Task: estimate the r2SCAN, initial state alone result for Zr2CoCuSn2 (P3m1) (element: Zr).
Answer: average Zr 3d5/2 binding energy in the initial-state approximation 179.48 eV and range of initial-state Zr 3d5/2 binding energies across sites 0.43 eV